Calculated properties

According to Stillinger-Weber (force field), ordered Cd$_{0.5}$Zn$_{0.5}$S [No. 115] ([001] axis strained uniaxially by -0.8%) has an energy relative to the unstrained cell of 0.344 meV/atom and a uniaxial stress, positive in tension of -0.620 GPa.
According to TPSSh, Cd$_{4}$S$_{2}$SeTe [No. 121] has a computed smallest direct gap of 1.425 eV.
According to HISS+SOC, CaCu$_{2}$Se$_{2}$ [No. 164] has a computed band gap of 2.27 eV.
According to DFT (PBEsol), TaGa$_{2}$Al$_{3}$ [No. 115] has a lowest optical phonon at the zone centre (negative if imaginary) of 94.03 cm⁻¹.
According to r2SCAN+SOC, Hf$_{4}$GaAlN$_{2}$ [No. 187] has a formation energy of -1.19 eV/atom.
At the SOGGA level, In2Al3As4Sb [Cm] shows a computed band gap of 0.71 eV.
According to DFT (PBEsol), AuBiW$_{2}$O$_{8}$ [No. 82] has a bulk modulus of 91 GPa.
According to TPSS, orthorhombic calcium yttrium germanide (CaYGe2) [Amm2] has a volume of 23.3 Å³/atom.
According to DFT (r2SCAN), Cd$_{2}$HgZnS$_{4}$ [No. 160] has a lowest optical phonon at the zone centre (negative if imaginary) of 23.41 cm⁻¹ and a lattice thermal conductivity across the c axis at 300 K of 2.523 W/(m K).
According to HSEsol, Ti$_{6}$CuSn$_{2}$ [No. 189] has a volume of 17.0 Å³/atom.
According to evGW0@PBEsol, tetragonal potassium azide (uniaxial strain ∥ [100]: -3%, transverse dimensions constant) has a computed band gap of 7.43 eV.
At the DFT (r2SCAN) level, InGaAl4N3P3 [Cm, monoclinic] (+3% uniaxial strain along [100], other dimensions held) shows a computed smallest direct gap of 0.503 eV.
According to PET-OMat-S (machine-learned potential), PtNiCuAl3 [P4mm] has a lowest optical phonon at the zone centre (negative if imaginary) of 83.22 cm⁻¹.
According to DFT (PBEsol), HfNiCuIn [F-43m] has a density of states within about 0.2 eV of the Fermi level of 0.421 states/eV per atom, a mean Fermi velocity of 4.391 10⁵ m/s, a shear modulus (Hill average) of 58.53 GPa, a Young's modulus (Hill average) of 155.6 GPa, an elastic constant C11 of 194.9 GPa and an elastic constant C12 of 129.8 GPa.
According to DFT (r2SCAN), NaICl$_{2}$ [No. 166] has a lowest optical phonon at the zone centre (negative if imaginary) of -58.64 cm⁻¹.
At the DFT (PBEsol) level, NaPd$_{2}$H [No. 227] shows a volume of 15.6 Å³/atom.
According to PET-OMAD-S (machine-learned potential), PbSnTeSe [No. 11] has a volume of 29.7 Å³/atom.
According to hybrid DFT (HSE06), InMnGaF$_{6}$ [No. 149] ((0001)-plane biaxial strain: +3%) has a volume of 17.5 Å³/atom.
At the hybrid DFT (HSE06) level, WPtCu [No. 129] ((110)-plane biaxial strain: +1%) shows a volume of 14.4 Å³/atom.
According to r2SCAN+rVV10, Ge$_{3}$SSe$_{5}$ [No. 156] (remark: without LO-TO splitting) has a highest zone-center phonon of 357 cm-1.
At the PBEsol+DMFT level, MnNi$_{5}$ [No. 10] shows a largest lasting moment of a d shell in the paramagnet of 3.488 μB and a largest instantaneous moment of a d shell of 3.659 μB.
According to optB88-vdW, rock-salt YN [Fm-3m] (+3% uniaxial strain along [001]) (remark: without LO-TO splitting) has a highest zone-center phonon of 226 cm-1.
At the DFT (r2SCAN) level, Ta$_{2}$NbTiN$_{4}$ [No. 25] shows a density of states within about 0.2 eV of the Fermi level of 0.453 states/eV per atom.
According to MACE-MPA-0 (machine-learned potential), SrSc$_{2}$HfO$_{6}$ [No. 146] has a lowest optical phonon at the zone centre (negative if imaginary) of 110.2 cm⁻¹.